DFT results

Mg2V4O9 (C2/c) was studied in r2SCAN+U, where its calculated minimum direct band gap equals 1.12 eV.

Mn3GeN (I4/mcm) was studied in r2SCAN meta-GGA, where its shear modulus equals 57 GPa and its tensile modulus equals 145 GPa.

Pt5AlP (No. 123) was studied in r2SCAN meta-GGA, where its shear modulus equals 81.6 GPa and its tensile modulus equals 220 GPa.

an Ag4Bi2O5(001) slab (No. 52) was studied in r2SCAN meta-GGA, where its γ_surf equals 0.41 J/m^2.

BaBOF3 (No. 14) was studied in r2SCAN meta-GGA, where its calculated band gap equals 8.01 eV.

Within r2SCAN meta-GGA, ZnMn2S4 (Fd-3m) is found to have an incompressibility of 83 GPa.

Ba2Cr2Ti4O13 (No. 12) was studied in r2SCAN+U, where its ρ_calc equals 4.89 g/cm3 and its E_compound − E_competing phases equals 1 meV atom⁻¹.

AgAsO2 (No. 4) was studied in r2SCAN meta-GGA, where its formation energy from the elements equals -0.88 eV/atom.

Au2RuSn (No. 123) was studied in r2SCAN meta-GGA, where its incompressibility equals 170 GPa.

Cs2HgTe (Fm-3m) was studied in r2SCAN+rVV10, where its shear modulus equals 7 GPa and its tensile modulus equals 19 GPa.

Within r2SCAN meta-GGA, Hf4Ni3As8 (No. 115) is found to have a V/N of 16.7 Å3/atom.

Within the RPA on formation and cohesion (on r2SCAN's orbitals), anti-Ruddlesden-Popper Sr4P2O (I4/mmm) is found to have a cohesive energy in the random-phase approximation of 3.95 eV/atom and a RPA formation energy of -1.77 eV/atom.

Within r2SCAN meta-GGA, α-B2O3 (P3121) is found to have a r2SCAN electronic dielectric constant of 2.69.

LiYF4 (I41/a) was studied in r2SCAN meta-GGA, where its magnetization M equals 0.00 μB/atom.

Within r2SCAN+U, Fe2WO6 (No. 136) is found to have a shear modulus of 101 GPa and a tensile modulus of 262 GPa.

Within r2SCAN+DMFT at 600 K, paramagnetic, Mg3NiO4 (No. 221) is found to have a maximum DMFT instantaneous local moment √⟨m_z²⟩ of 1.90 μB, a largest dynamically screened local magnetic moment along a single axis in the paramagnetic phase (DMFT) of 1.87 μB and an Eg (DMFT, paramagnetic) of 5.39 eV.